At the LAK on r2SCAN geometries level, an O atom (bonded to 1 In, 1 Ga and 1 Zn; 2.64 Å from the defect) at interstitial H (charge -1; as H on metal; nearest metals Zn at 1.7 Å, Zn at 1.9 Å, In at 2.2 Å, Ga at 2.7 Å and Ga at 3.1 Å) in a-InGaZnO4 cooled at a rate of 3 × 10¹² K/s (remark: such values missed their lab check; a learned potential made the glass; usually not the lowest form at this charge; includes a lasting rearrangement of the glass) shows a ¹⁷O NMR quadrupolar coupling parameter C_Q of 5.06 MHz.